DFT results

Compound & System & Method & Remark & Result \\
\hline
zinc monoxide & Re atom occupying a Zn lattice site & r2SCAN with HSE06 band edges & a lower state may be missing; a further charge may be stable & lowest stable charge state 1 e \\
reaction Ru(EtCp)2* → Ru(cyclo[C(CHCH3)CHCHCHCH])(EtCp)* + H* on Ru(0001) precovered with 3.8 NH per nm² & periodic surface cell of 1.59 square nanometres & RPBE//rev-vdW-DF2 & the reactant is unbound in this method, so this means little & barrier height from the adsorbed reactant to the transition state 0.82 eV \\
reaction Ni(EtCp)* → Ni* + (EtCp)* on Si-terminated NiSi2(111) & - & harmonic transition-state theory on optB88-vdW//rev-vdW-DF2 & the same calculation in rev-vdW-DF2 missed its lab check on barriers & base-10 logarithm of the forward reaction rate constant in s⁻¹ at 200 °C 6.0; base-10 logarithm of the forward reaction rate constant in s⁻¹ at 300 °C 7.2; base-10 logarithm of the forward reaction rate constant in s⁻¹ at 400 °C 8.1; log10 k$_{b}$ (s⁻¹ per site, unit coverages) at 300 °C 9.0 \\
Al2O3/SiO2 on Si(001) & O atom (bonded to 1 Si at 1.59 Å and 1 Al at 1.71 Å with an angle of 114°; 2.2 Å into the amorphous SiO2 from the SiO2/Al2O3 interface nearest the channel's lower face) in a stack & HSE06 ΔSCF & atoms' shifts narrowly missed their lab check; one small model of the interface & O 1s core-level shift (CLS) from the average BE inside the amorphous SiO$_{2}$ covering the channel's upper face -1.32 eV \\
amorphous SiO2 with 4.1 OH per nm² & etch step (*O)2SiF2 + Cl2(g) → (*O)SiClF2 + *OCl (Cl2 breaking the Si-O back bond; once the site has reacted with 1 HF), at the Si that starts bonded to F at 1.57, F at 1.58, O at 1.61 and O at 1.61 Å, whose 1.61 Å bond breaks, 1.45 nm² cell & HSE06-D3(BJ)//r2SCAN+rVV10 & not checked against measurements; one patch of a glass that a learned potential made; one site of one small amorphous model; the surface is metastable, as it has a lower form & energy change on adsorption of the intact reactant (negative if bound) -0.36 eV; energy change on forming the product from the separated reactants 0.95 eV; reaction energy from separated reactants to product at the most favorable site found 0.79 eV \\
gas-phase dissociative ionization e⁻ + GeEtCl2 → GeEtCl⁺ + Cl + 2 e⁻ & - & r2SCAN-D4//ωB97X-D3(BJ) & not checked against measurements & thermochemical threshold at 0 K 11.18 eV \\
amorphous In-Ga-Zn-O (In:Ga:Zn = 3:2:1) & In atom (bonded to 5 O at 2.03 to 2.36 Å), sample 2, generated by quenching, no defect introduced & HSE06 on r2SCAN geometries & such values missed their lab check, which had only other elements; a learned potential made the glass & ¹¹⁵In quadrupole coupling C_Q (eQV_zz/h) -169 MHz \\
amorphous InGaZnO4 of low density (4.75 g/cm³) & Zn atom (bonded to 3 O; 3.08 Å from the defect) at an O vacancy (charge +2; the missing O was bonded to 3 In; nearest metals In at 2.4 Å, In at 2.6 Å, In at 2.9 Å, Zn at 3.1 Å and In at 4.0 Å) & r2SCAN meta-GGA & not checked against measurements; a learned potential made the glass; without the cell's charged background, about 0.2 eV higher per unit of positive charge; with the core hole its sign may differ & initial-state Zn 1s core-level binding energy shift relative to the Zn average in the defect-free film 0.91 eV; defect-induced initial-state shift in the Zn 1s binding energy of the same atom 0.34 eV \\